With r2SCAN+rVV10, we obtain for the (010) surface plane of strontium gallium phosphide SrGaP (space group Pnma, orthorhombic) (9.1 Å film) a surface energy of 1.00 J/m^2.